First-principles data

According to HSE06-D3//r2SCAN+rVV10, adsorbed NF$_{3}$ on a bare β-Si$_{3}$N$_{4}$ (0001) surface (coverage 0.67 per nm², reacted: split into N (on N) and 3 × F (on Si), 3 F-N bonds opened) (remark: not checked against measurements; the surface is metastable, as it has a lower form; other products may be lower) has a reactive chemisorption energy, gas-phase reference (negative = exothermic) of -13.09 eV.
According to rev-vdW-DF2//r2SCAN+rVV10, InMe3 adsorbed on GaN(0001), with three F for every four top Ga atoms (coverage 0.95 per nm², reacted: split into InC2H6 (on F and Ga) and CH3 (on Ga), 1 In-C bond opened) (remark: not checked against measurements; the slab has an unscreened polarization field) has a reactive chemisorption energy, gas-phase reference (negative = exothermic) of -3.28 eV.
At the rev-vdW-DF2//r2SCAN+rVV10 level, H2O2 adsorbed on bare In0.5Ga0.5As(110) (coverage 0.69 per nm², reacted: split into OH (on As) and OH (on Ga), 1 O-O bond opened) (remark: the same calculation in r2SCAN+rVV10 missed its lab check; the alloy is an ordered stand-in; other products may be lower) shows a reactive chemisorption energy, gas-phase reference (negative = exothermic) of -3.48 eV.
According to rev-vdW-DF2//r2SCAN+rVV10, MoCl$_{5}$ on hydroxylated bixbyite In$_{2}$O$_{3}$(111) with 3.4 bridging OH per nm² (coverage 0.56 per nm², reacted: split into MoOCl4 (with O from the surface, on In and O) and Cl (on In), 1 Mo-Cl bond opened) (remark: not checked against measurements; other products may be lower) has a reactive chemisorption energy, gas-phase reference (negative = exothermic) of -3.58 eV.
At the RPBE-D3//r2SCAN+rVV10 level, MoF$_{6}$/bixbyite-Y$_{2}$O$_{3}$(111) (clean surface) (coverage 0.52 per nm², reacted: split into MoF5 (on O and Y) and F (on Y), 1 Mo-F bond opened) (remark: not checked against measurements; other products may be lower) shows a reactive chemisorption energy, gas-phase reference (negative = exothermic) of -3.32 eV.
According to vdW-DF2, ClF$_{3}$/Pt(111), clean surface (coverage 0.94 per nm², reacted: split into FCl (on Pt) and 2 × F (on Pt), 2 Cl-F bonds opened) (remark: the same calculation in r2SCAN+rVV10 missed its lab check; other products may be lower) has a reactive chemisorption energy, gas-phase reference (negative = exothermic) of -3.33 eV.
According to HSE06-D3//r2SCAN+rVV10, InMe3 adsorbed on GaAs(110), with one OH on each top Ga and one H on each top As (coverage 0.74 per nm², reacted: split into InC2H8O (with H2O from the surface, unbound) and CH3 (on Ga), 1 In-C bond opened) (remark: not checked against measurements; the surface is metastable, as it has a lower form; other products may be lower) has a reactive chemisorption energy, gas-phase reference (negative = exothermic) of -1.86 eV.
At the rev-vdW-DF2//r2SCAN+rVV10 level, Si2H6 adsorbed on bare wurtzite ZnO(10-10) (coverage 0.75 per nm², reacted: split into Si2H4 (on O and Zn) and 2 × H (on Zn), 2 Si-H bonds opened) (remark: not checked against measurements; other products may be lower) shows a reactive chemisorption energy, gas-phase reference (negative = exothermic) of -2.23 eV.
At the HSE06-D3//r2SCAN+rVV10 level, MeSH adsorbed on bare monoclinic HfO2(-111) (coverage 0.76 per nm², reacted: split into CH3S (on Hf) and H (on O), 1 S-H bond opened) (remark: not checked against measurements; other products may be lower) shows a reactive chemisorption energy, gas-phase reference (negative = exothermic) of -1.75 eV.
According to ωB97M-V//r2SCAN+rVV10, SiHMe3 adsorbed on bare Cu2O(111) (coverage 0.81 per nm², reacted: split into SiC3H9 (on O) and OH (with O from the surface, unbound), 1 Si-H bond opened) (remark: not checked against measurements; other products may be lower) has a reactive chemisorption energy, gas-phase reference (negative = exothermic) of -2.09 eV.
According to ωB97M-V//r2SCAN+rVV10, ClF3 adsorbed on Si0.5Ge0.5(100)-(2×1), with one Cl on each dimer atom (coverage 0.82 per nm², reacted: split into Cl (on Si) and 3 × F (on Si), 3 Cl-F bonds opened) (remark: not checked against measurements; one random arrangement of the alloy; other products may be lower) has a reactive chemisorption energy, gas-phase reference (negative = exothermic) of -11.30 eV.
At the r2SCAN+rVV10 level, Hf(NEtMe)4 adsorbed on bare Ti(0001) (coverage 0.64 per nm², reacted: split into HfC12H30N4 (on Ti) and 2 × H (on Ti), 3 C-H bonds opened and 1 Hf-H and 1 Hf-C bonds formed) (remark: this method missed its lab check; the slab's magnetism is unchecked; the slab's magnetism is probably much exaggerated; other products may be lower) shows a reactive chemisorption energy, gas-phase reference (negative = exothermic) of -6.74 eV.